Calculated properties

crystal	symmetry	case	method	remark	result
In1 N1 P1 Tl1	#160	at 1.5 GPa	PBEsol	doubtful	mean Fermi velocity 4.002 10⁵ m/s
ordered SnS₀.₅Te₀.₅	#6	on the lattice of Ge2STe	PBEsol	doubtful	mean Fermi velocity 4.615 10⁵ m/s
Si1 Yb1	#63	+1% biaxial strain in the (100) plane	PBEsol	doubtful	mean Fermi velocity 1.112 10⁵ m/s
Au1 Ni1 Pt1 Zn1	#216	-	r²SCAN	-	mean Fermi velocity 4.948 10⁵ m/s
Al2 Ge1 Zr1	#25	-	PBE	doubtful	mean Fermi velocity 5.355 10⁵ m/s
hcp Hf	-	-	LDA+SOC	doubtful	mean Fermi velocity 3.228 10⁵ m/s
Ge1 Pb1	#186	on the lattice of SnGe	LDA	doubtful	mean Fermi velocity 5.036 10⁵ m/s
hcp Ni	-	-	r²SCAN	doubtful	mean Fermi velocity 2.598 10⁵ m/s
half-Heusler ErNiSb	-	-2.25% biaxial strain in the (001) plane	r²SCAN	-	mean Fermi velocity 1.138 10⁵ m/s; largest spin moment on one atom 2.892 μB
C1 Nb1 Ta1	#156	-	PBEsol	doubtful	mean Fermi velocity 3.071 10⁵ m/s
body-centered cubic Au	-	-	TPSS	-	mean Fermi velocity 14.12 10⁵ m/s
Ag1 Ga1	#221	-	r²SCAN+D3(BJ)	doubtful	mean Fermi velocity 11.65 10⁵ m/s